DFT (PBEsol) predicts that tetragonal Hf4CP4 (I4/mmm) (-1.2% biaxial strain parallel to (001)) has an energy difference ΔE with respect to the unstrained lattice of 3.904 meV atom⁻¹ and an average in-plane normal stress (+ tensile, − compressive) of -2.148 GPa.
PET-MAD-S 1.6 (machine-learned potential) predicts that a free-standing 2D crystal of ordered W0.5Mo0.5Te2 (ε_biax = +0.8% in plane) has an energy difference ΔE with respect to the unstrained lattice of 1.443 meV atom⁻¹ and an avg. in-plane σ2D (tension > 0) of 0.780 N/m.